According to r2SCAN+rVV10, a single Ti adatom on W(110) has a distance to the nearest W atom (at its lowest site) of 2.57 Å, a height above the clean surface's outermost atom (at its lowest site) of 1.99 Å, a Bader charge (at its lowest site) of 0.84 e and a magnitude of its Hirshfeld spin moment (at its lowest site) of 1.22 μB.